crystal; case; theory; remark; result
a-InZnO (In:Zn = 1:2); "O atom (bonded to 1 In and 3 Zn; 3.22 Å from the defect) at an O vacancy holding one H (charge +1; as H on metal; the missing O was bonded to 3 In and 2 Zn; nearest metals Zn at 1.9 Å, In at 2.1 Å, In at 2.5 Å, In at 2.7 Å and Zn at 2.7 Å)"; HSE06 on r2SCAN geometries; "such values missed their lab check; a learned potential made the glass; the sign means little, as η is near 1"; ¹⁷O quadrupole coupling constant (C_Q) -2.75 MHz
a-In–Ga–Zn–O with cation ratio In:Ga:Zn = 3:1:2; "O atom (bonded to 2 In and 1 Zn; 2.72 Å from the defect) at an O vacancy holding two H (charge 0; as two H on metals; the missing O was bonded to 2 In, 1 Ga and 1 Zn; nearest metals In at 2.0 Å, In at 2.2 Å, Ga at 2.3 Å, Zn at 2.8 Å and Ga at 3.3 Å)"; LAK on r2SCAN geometries; "such values missed their lab check; a learned potential made the glass; includes a lasting rearrangement of the glass"; ¹⁷O quadrupole coupling constant (C_Q) 4.28 MHz
a-In–Ga–Zn–O with cation ratio In:Ga:Zn = 3:2:1; "O atom (bonded to 1 In and 1 Ga; to 2 In and 1 Ga without the defect; 2.73 Å from the defect) at an O vacancy holding one H (charge +1; as H on metal; the missing O was bonded to 2 In and 2 Ga; nearest metals Ga at 1.8 Å, Ga at 2.1 Å, In at 2.5 Å, In at 2.6 Å and In at 3.6 Å)"; HSE06 on r2SCAN geometries; "such values missed their lab check; a learned potential made the glass"; ¹⁷O quadrupole coupling constant (C_Q) 6.36 MHz
a-InGaO (In:Ga = 2:1); "O atom (bonded to 2 In and 1 Ga; 2.30 Å from the defect) at interstitial H (charge -1; as H on metal; nearest metals Ga at 1.7 Å, In at 1.9 Å, Ga at 3.0 Å, In at 3.2 Å and In at 3.4 Å)"; HSE06 on r2SCAN geometries; "such values missed their lab check; a learned potential made the glass; the structure isn't a minimum in HSE06; usually not the lowest form at this charge"; ¹⁷O quadrupole coupling constant (C_Q) 6.43 MHz
a-In–Ga–Zn–O with cation ratio In:Ga:Zn = 3:1:1; "O atom (neighbours Zn at 1.95 Å (which has 4 O), In at 2.11 Å (5 O), In at 2.15 Å (5 O); 2.57 Å from the defect) at interstitial H (charge -1; as H on metal; nearest metals In at 1.8 Å, In at 2.3 Å, In at 2.7 Å, In at 3.0 Å and Ga at 3.2 Å)"; LAK on r2SCAN geometries; "such values missed their lab check; a learned potential made the glass; usually not the lowest form at this charge"; "¹⁷O quadrupole coupling constant (C_Q) 3.83 MHz; EFG asymmetry parameter η 0.87"
amorphous Ga-Zn oxide (Ga:Zn = 1:1); "O atom (bonded to 1 Ga and 2 Zn; 3.52 Å from the defect) at an O vacancy (charge 0; the missing O was bonded to 2 Ga and 1 Zn; nearest metals Ga at 1.4 Å, Zn at 1.9 Å, Ga at 2.0 Å, Ga at 3.3 Å and Ga at 3.4 Å)"; LAK on r2SCAN geometries; "such values missed their lab check; a learned potential made the glass"; ¹⁷O quadrupole coupling constant (C_Q) 5.07 MHz
a-In–Ga–Zn–O with cation ratio In:Ga:Zn = 2:1:3; "O atom (bonded to 2 Ga and 1 Zn; to 1 Ga and 2 Zn without the defect; 2.76 Å from the defect) at interstitial H (charge -1; as H on metal; nearest metals Ga at 1.6 Å, Zn at 1.9 Å, Zn at 3.1 Å, In at 3.2 Å and In at 3.3 Å)"; r2SCAN; "such values missed their lab check; a learned potential made the glass; usually not the lowest form at this charge; includes a lasting rearrangement of the glass"; "¹⁷O quadrupole coupling constant (C_Q) 5.44 MHz; EFG asymmetry parameter η 0.31"
a-InZnO (In:Zn = 5:1); O atom (bonded to 3 In at 2.06 to 2.13 Å), sample 6, generated by quenching, no defect introduced; r2SCAN; "such values missed their lab check; a learned potential made the glass"; "¹⁷O quadrupole coupling constant (C_Q) 3.83 MHz; EFG asymmetry parameter η 0.17"
a-In–Ga–Zn–O with cation ratio In:Ga:Zn = 2:3:1; "O atom (bonded to 1 In and 3 Ga; 2.95 Å from the defect) at an O vacancy holding two H (charge +2; as one H on metal and a hydroxyl; the missing O was bonded to 1 In, 2 Ga and 1 Zn; nearest metals Ga at 1.8 Å, Ga at 2.3 Å, In at 2.4 Å, Zn at 2.8 Å and Ga at 3.4 Å)"; HSE06 on r2SCAN geometries; "such values missed their lab check; a learned potential made the glass"; ¹⁷O quadrupole coupling constant (C_Q) 3.08 MHz
a-GaZnO (Ga:Zn = 5:1); "O atom (bonded to 2 Ga; 2.61 Å from the defect) at interstitial H (charge -1; as H on metal; nearest metals Ga at 1.6 Å, Ga at 1.7 Å, Ga at 2.8 Å, Ga at 3.0 Å and Ga at 3.1 Å)"; LAK on r2SCAN geometries; "such values missed their lab check; a learned potential made the glass; usually not the lowest form at this charge"; ¹⁷O quadrupole coupling constant (C_Q) 4.55 MHz
a-In–Ga–Zn–O with cation ratio In:Ga:Zn = 2:1:2; "O atom (bonded to 1 In, 1 Ga and 2 Zn; 3.22 Å from the defect) at interstitial H (charge +1; as a hydroxyl; nearest metals Zn at 2.4 Å, Zn at 2.5 Å, Zn at 2.5 Å, In at 2.6 Å and In at 3.0 Å)"; HSE06 on r2SCAN geometries; "such values missed their lab check; a learned potential made the glass; includes a lasting rearrangement of the glass"; ¹⁷O quadrupole coupling constant (C_Q) 1.89 MHz
In₂O₃ in the amorphous state; O atom (bonded to 3 In at 2.03 to 2.24 Å), sample 6, generated by quenching, no defect introduced; r2SCAN; "such values missed their lab check; a learned potential made the glass"; "¹⁷O quadrupole coupling constant (C_Q) -5.07 MHz; EFG asymmetry parameter η 0.78"
a-GaZnO (Ga:Zn = 2:1); "O atom (bonded to 2 Ga and 1 Zn; 3.24 Å from the defect) at an O vacancy with one H 2.6 Å away (charge -1; as H on metal; the missing O was bonded to 3 Ga; the metals nearest to the vacant site are Ga at 1.4 Å, Ga at 1.6 Å, Ga at 2.2 Å, Ga at 3.4 Å and Zn at 3.4 Å)"; r2SCAN; "such values missed their lab check; a learned potential made the glass; metals trap two of the electrons"; "¹⁷O quadrupole coupling constant (C_Q) 5.62 MHz; EFG asymmetry parameter η 0.63"
a-InZnO (In:Zn = 1:5); "O atom (bonded to 2 In and 1 Zn; to 2 In and 2 Zn without the defect; 2.31 Å from the defect) at an O vacancy (charge 0; the missing O was bonded to 2 In and 2 Zn; nearest metals In at 1.2 Å, Zn at 2.0 Å, In at 2.5 Å, Zn at 2.7 Å and Zn at 3.6 Å)"; HSE06 on r2SCAN geometries; "such values missed their lab check; a learned potential made the glass"; ¹⁷O quadrupole coupling constant (C_Q) 5.27 MHz
amorphous InGaZnO4 of low density (4.75 g/cm³); "O atom (bonded to 1 In, 1 Ga and 1 Zn; to 2 In, 1 Ga and 1 Zn without the defect; 3.11 Å from the defect) at two interstitial H from a split H2 (charge 0; as one H on metal and a hydroxyl; the metals nearest to either H are In at 1.7 Å, Zn at 2.4 Å, Zn at 2.4 Å, In at 2.8 Å and Zn at 3.4 Å)"; r2SCAN; "such values missed their lab check; a learned potential made the glass; the structure isn't a minimum in HSE06"; "¹⁷O quadrupole coupling constant (C_Q) -3.54 MHz; EFG asymmetry parameter η 0.83"
a-GaZnO (Ga:Zn = 1:5); O atom (bonded to 4 Zn at 1.92 to 2.02 Å), sample 7, generated by quenching, no defect introduced; HSE06 on r2SCAN geometries; "such values missed their lab check; a learned potential made the glass"; ¹⁷O quadrupole coupling constant (C_Q) -1.31 MHz